Calculations on rhombohedral Ta2LiNaO6 [R3] (-4.5% uniaxial strain along [11-20]) with GW (G₀W₀@PBE) yield a theoretical band gap of 4.78 eV.

Calculations on monoclinic Hg2Cd2STe3 [Pm] (+2.4% biaxial strain in the (100) plane) with PBE+D3(BJ) yield a theoretical band gap of 0.00 eV.

Experiment gives unstrained HfSe2 (1T, P-3m1) a = 3.74, c = 6.14 Å. Experiment gives unstrained HfSe2 (P-3m1) a density of 7.46 g/cm³. Calculations on 1T-HfSe2 [P-3m1] (-0.75% biaxial strain in the (0001) plane) with PBE+D3(BJ) yield a lattice constant a of 3.687 angstrom, a lattice parameter c of 6.084 angstrom, a mass per unit volume of 7.799 g/cm^3, a mean distance to the closest neighbouring atom of 2.663 angstrom, a shortest Hf–X distance (X in the first shell) of 2.663 angstrom and a maximum first-shell bond length around hafnium of 2.663 angstrom.

With DFT (PBEsol), we obtain for orthorhombic VMgNaO4 [Cmcm] (+2% uniaxial strain along [001]) a cell volume per atom of 12.0 Å3/atom.